First-principles data

Compound, Space group, System, Method, Remark, Density of states N(E) averaged over approximately EF ± 0.2 eV [states/eV per atom]
Ag3Au2Zn6, -, "(001) slab, roughly 10 angstroms thick, using the ordered phase's crystallographic axes, outermost gold atoms replaced by copper", hybrid DFT (HSE06), doubtful, 0.271
monoclinic Ta5Ti(100) slab, P21/m, slab thickness = 10.7 Å, DFT (r2SCAN), -, 1.426
AuGa2, Fm-3m, "(111) surface, 3.5 Å film", DFT (LDA), -, 0.372
In4Bi, C2/m, "(010) surface, 7.0 Å film", hybrid DFT (HSE06), -, 0.383